First-principles data

tetragonal ordered CsCl0.5Br0.5 (P4mm), biaxial ε∥ = -0.5%, (001) plane by PET-OMAD-S (machine-learned potential) => ΔE vs. the undeformed cell 0.210 meV/atom, ⟨σ∥⟩ (tension positive) -0.189 GPa
tetragonal ordered PtIn1.5Ga0.5 (P-4m2), +1% [100] uniaxial strain by PBE => calculated bandgap energy 0.00 eV
monoclinic ordered PbS0.375Se0.625 (Pm), biaxial ε∥ = +1.6%, (001) plane by HSE06 => calculated lowest direct band-gap energy E_dir 0.946 eV
Ta2MoC3 (P-3m1) by PBEsol => cell volume per atom 10.7 Å^3/atom
tetragonal Ga4NPAs2 (I-4) by HSE06 => calculated lowest direct band-gap energy E_dir 1.262 eV
cubic ordered Hf0.25Zr0.75Se2 (P-43m) by GFN1-xTB (tight binding) => cell volume per atom 23.7 Å^3/atom
rhombohedral WTiLi2O6 (R3), -2.25% [0001] uniaxial strain by PET-OMAD-S (machine-learned potential) => ΔE vs. the undeformed cell 3.178 meV/atom, uniaxial stress (tension positive) -4.528 GPa
Ba2SrTi3O9 (P3m1) by PBE (remark: without LO-TO splitting) => highest optical phonon frequency at Γ 756 1/cm
orthorhombic RuW (Imma) by PBEsol => ρ 16.24 g cm⁻³, average distance from each atom to its closest neighbor 2.728 Å, unit-cell edge length a 5.482 Å, b lattice parameter 7.790 Å, length of lattice vector c 5.456 Å
pyrite IrSe2 by PBE => lowest Γ-point phonon frequency excluding acoustic modes (imaginary reported as negative) 25.95 1/cm
MgCd2ZnS4 (P3m1) by SevenNet-0+D3(BJ) (machine-learned potential) => lowest Γ-point phonon frequency excluding acoustic modes (imaginary reported as negative) 36.40 1/cm
orthorhombic ordered PbZr0.5Ti0.5O3 (Pmm2), +1.5% biaxial strain parallel to (010), zero out-of-plane strain by PBEsol => calculated lowest direct band-gap energy E_dir 2.290 eV